Compound	Space group	Functional	Energy above the convex hull [meV per atom]	Crystal density [g cm⁻³]	ΔH_f (incl. SOC) [eV/atom]
rhombohedral GdFrTe2	R-3m	r2SCAN+rVV10	0.0	6.53	-1.603